Calculated properties

Within HSE06-D3(BJ)//r²SCAN+rVV10, the reaction O-AlEt2* + NH2 → O-AlEt(CH2CH2)* + NH3 (hydrogen abstraction by a radical; following O-H* + AlEt3 → O-AlEt2* + C2H6; the grafted Al is bonded to one O and one OH of the surface) on α-cristobalite SiO2(101) with a single-silanol surface concentration of 4.9 × 10¹⁴ cm⁻² (1.63 nm² supercell) (remark: not checked against measurements; depends by tenths of an eV on whether the radical is hydrogen-bonded; depends on whether the radical takes a hydrogen bond) is found to have an activation energy Ea measured from the adsorbed state of 0.33 eV, an energy of the activated complex with the isolated reactants taken as zero of -0.25 eV, a reverse activation barrier Ea,r with respect to the adsorbed products of 1.02 eV and an overall barrier for reaction and desorption, taken as the largest uphill energy difference from any earlier to any later state of 0.74 eV.
Within r²SCAN on HSE06 geometries, the Si–Zn complex (Si_Ga–Zn_Ga) in IGZO (P2/m) (Ga and Zn ordered in rows, charge +1, spin 1/2, about C1 symmetry, nucleus: Zn with 5 O at 1.95 to 2.17 Å, part of the defect, 2.15 Å from the atom with the most spin) (remark: the isotropic part lacks core polarization) is found to have an isotropic hyperfine coupling constant of ⁶⁷Zn of -11.0 MHz and an axial hyperfine parameter b(⁶⁷Zn) (where A∥ = a + 2b) of 0.96 MHz.
a free-standing (112) film of 8 cation layers cut from tetragonal (P42/nmc) HfO2 (indexed on a 3.6 × 3.6 × 5.2 Å cell, with 1 HF taken up on each face per 36 Å² cell) was studied in one-shot HSE06 on r²SCAN+rVV10 orbitals and geometries (remark: not checked against measurements; it may have no barrier to the lower form; sensitive to the arrangement of H; only metastable; the k-mesh can miss a band edge), where its mean ionization potential (IP) of the top and bottom surfaces equals 9.11 eV, its average electron affinity (EA) of the top and bottom surfaces equals 2.98 eV and its calculated band gap (counting any surface states) equals 6.13 eV.
Within PBEsol ΔSCF on r²SCAN+rVV10 geometries, a C atom (in C2H5Zn; bonded to 3 H and C) of the adsorbed product of the step ZnEt2 → ZnEt* + Et* on O(2×2)/Ru(0001) surface with hcp-site O at 1/4 ML coverage (surface concentration Γ = 0.99 nm⁻²) (remark: not checked against measurements; the product may have lower forms; the hole is probably overscreened in this small cell) is found to have a C 1s CLS (reference: C bonded to 3 H and C in gas-phase Et2Zn, work function φ of the adsorbate-free surface added) of -0.84 eV.
the gas-phase reaction AuCl(C2Me2) → AuCl + butyne (C2Me2: 2-butyne, butyne: 2-butyne) was studied in PBE0-D3(BJ), where its reactant Au-C distance to the leaving group equals 2.127 Å, its total Wiberg-Mayer bond index to the leaving ligand equals 0.71, its total Bader charge of the departing ligand in the reactant complex equals 0.19 e and its bond snapping energy (electronic, unrelaxed fragments) equals 236 kJ mol⁻¹.
Within DD-r²SCAN, vanadium (V, which isn't a vacancy) on Si's site in beta-Si3N4 (P63/m) (net spin 1 μB at charge 0 and 2 μB at charge -1) (remark: such values missed their lab check) is found to have a reorganization energy in charge state 0, from the optimized geometry of charge state -1 of 0.83 eV, a mean number of phonons emitted (Huang–Rhys factor) on relaxing in charge state 0 from the charge -1 geometry of 10, an effective harmonic phonon energy of the q = 0 potential energy curve in the 0/-1 configuration coordinate diagram of 73 meV, a reorganization energy in charge state -1, from the optimized geometry of charge state 0 of 0.85 eV, a mean number of phonons emitted (Huang–Rhys factor) on relaxing in charge state -1 from the charge 0 geometry of 11 and an effective harmonic phonon energy of the q = -1 potential energy curve in the 0/-1 configuration coordinate diagram of 71 meV.
Within r2SCAN, the Zr–H complex (Zr_Al–H_i) in alpha-alumina (R-3c) (net charge 0 e) is found to have an O Bader charge averaged over 3 atoms located 3.1 Å from the center of the defect of -1.68 e and a Bader charge on a single Al atom at 3.7 Å from the defect centre of 2.51 e.
Within PBEsol, the band of the bend of GeH bonded to Ge and two Si (2 modes per cell) at the reacting site after the step NH3(g) → NH2* + H* (at the two atoms of one dimer (bare Ge and bare Ge)) on otherwise H-covered Si(001)-2×1 (2.4 nm² cell) (remark: not checked against measurements; the product may have lower forms; rough, from few k-points) is found to have an IR band intensity per simulation cell (sum over both field directions parallel to the surface) of 570 km/mol.
Within r2SCAN, W→Al substitution (W in place of Al) at the Σ3 (111)[1-10] symmetric tilt GB in CsCl-structure NiAl (solute concentration at the boundary of 1 atom/0.57 nm²) (remark: not checked against measurements) is found to have a ΔW_sep per solute atom (Rice-Wang), solute at the most stable site of either fracture surface, negative for embrittlement of 0.06 eV, an areal change in separation energy caused by the solute, for the most favorable site on either fracture surface of 0.02 J m⁻² and a surface segregation energy from a substitutional site in bulk NiAl, solute at its most stable site on either fracture surface (negative if bound) of -0.65 eV.
the gas-phase dissociation WCl5(SMe2) → WCl5 + Me2S was studied in B2GP-PLYP-D3(BJ)//ωB97X-D3(BJ) (remark: not checked against measurements), where its bond dissociation energy at 0 K equals 1.13 eV.
Within BEEF-vdW on rev-vdW-DF2 geometries, an ordered monolayer of the amine C6H7N (R-NH2 → RNH2*, R = phenyl) on pristine (111) facet of Cu (2-molecule cell, 5.21 molecules/nm²) (remark: not checked against measurements) is found to have a bare-surface work function Φ0 of 4.99 eV.
A vacancy of In in bixbyite In2O3 (Ia-3) (charge -2, spin 1/2, on the In site with 6 O at a mean 2.19 Å, about C1 symmetry, nucleus: O with 3 In at 2.20 to 2.28 Å, with the most spin) was studied in PBEsol on HSE06 geometries (remark: this charge is never the stable one), where its isotropic hyperfine parameter a for ¹⁷O equals -24.1 MHz, its ¹⁷O axial hyperfine parameter b with A∥ = a + 2b equals -80.8 MHz, its CQ(¹⁷O) equals -7.34 MHz and its local spin population from Voronoi analysis equals 0.562 electrons.
Within r²SCAN+rVV10, the reaction C4H10O3P* + H2O → BuPO3H2 + OH* at a full inhibitor layer of butylphosphonic acid (bound by BuPO3H2 + OH* → PC4H10O3* + H2O; 5.6 per nm²) on Cu2O(100) with 5.6×10¹⁴ cm⁻² bridging OH (copper native oxide model) (1.43 nm² supercell) (remark: this method missed its lab check on layers' densities and losses; a higher saddle may lie on the way) is found to have an activation barrier relative to the adsorbed state of 1.26 eV and a transition-state level, with the zero of energy at the separated reactants of 1.10 eV.
Within LAK on r²SCAN geometries, a Ga atom (neighbours O at 1.82, 1.88 and 1.90 Å; H at 1.55 Å; nearest metal Ga at 2.96 Å; 1.55 Å from the defect) at an O vacancy holding one H (charge 0; as H on metal; the missing O was bonded to 3 Ga; nearest metals Ga at 1.7 Å, Ga at 1.8 Å, Ga at 2.0 Å, Ga at 3.2 Å and Ga at 3.5 Å) in a-GaZnO (Ga:Zn = 5:1) (remark: not checked against measurements; a learned potential made the glass; the isotropic part lacks core polarization; this form is never the stable one in HSE06) is found to have a ⁶⁹Ga isotropic hyperfine coupling constant of 114 MHz, a ⁶⁹Ga principal HFCC (smallest in magnitude) of 95.0 MHz, an intermediate-magnitude principal component of the gallium-69 hyperfine interaction of 102 MHz and a principal value of A(⁶⁹Ga) with the largest magnitude of 146 MHz.
Within rev-vdW-DF2, Ir(211): cyclo[CCH2CH2CHCHCH2CH2CH]* → cyclo[CCH2CH2CCHCH2CH2CH]* + H* (remark: this method missed its lab check) is found to have a forward activation barrier from the adsorbed reactant of 0.25 eV.
Al-doped rutile TiO2 with 2 Al replacing Ti and 1 O vacancy per 16 formula units (lowest arrangement found, (110) film at 0% biaxial strain, space group Fmm2, the ideal rutile cell's axes a ≤ b) was studied in r²SCAN+rVV10 (remark: not checked against measurements; functionals disagree on whether it's polar; for one orientation of the dopants; undoped rutile TiO2 comes out much too soft; includes local shifts around the defects), where its mean Ti polar displacement ⟨ua⟩ equals 0.033 Å, its avg. Ti polar shift ∥ b equals 0.033 Å and its average Ti polar off-centering along c equals 0.000 Å.
Within scalar-relativistic r²SCAN, an isolated neutral Ir–Hg atom pair (most stable electronic state found) is found to have a highest occupied molecular orbital (HOMO) energy at r = 0.45 Å of -3.11 eV, a highest occupied molecular orbital (HOMO) energy at r = 0.5 Å of -3.66 eV, a highest occupied molecular orbital (HOMO) energy at r = 0.6 Å of -5.52 eV, a highest occupied molecular orbital (HOMO) energy at r = 0.7 Å of -6.43 eV, a highest occupied molecular orbital (HOMO) energy at r = 0.8 Å of -6.44 eV and a highest occupied molecular orbital (HOMO) energy at r = 0.9 Å of -6.06 eV.